Calculated properties

PBE run on orthorhombic Mo4NiPtAg2 (Pmm2), 2/2 SL finished: cell volume per atom = 15.4 Å³ per atom
r²SCAN run on SrSe2 (I4/mmm) finished: cell volume per atom = 30.8 Å³ per atom